* NiRh4Ir4 (I4/mmm, #139): DFT-r2SCAN elastic constant (C11) 571 GPa, elastic constant (C12) 154 GPa, elastic constant (C13) 218 GPa, elastic constant (C33) 478 GPa, elastic constant (C44) 214 GPa, elastic constant (C66) 131 GPa
* TaC2H6SeCl5 (Cmc21): r²SCAN+rVV10 band centre from the valence band top (filled shells, Se 4p) -2.24 eV, electrons per atom (filled shells, Cl 3p) 5.3, band centre from the valence band top (filled shells, Cl 3p) -2.41 eV
* Ag6MgF12 (R-3, #148): DFT-r2SCAN magnetisation 0.17 T, spin polarisation at Fermi level -100 %
* MnSeO4 (Cmcm): r²SCAN+U bulk modulus 62 GPa